Simulation summary

When an O vacancy binding two H atoms in a-InGaZnO4 (averaged over sites) is calculated with DFT-HSE06 (remark: a learned potential made the glass; not checked against measurements; a larger cell would probably lower r2SCAN's barrier at some sites), the min. single-hop barrier (2 metal-bound H → H2, charge 0) is 1.31 eV.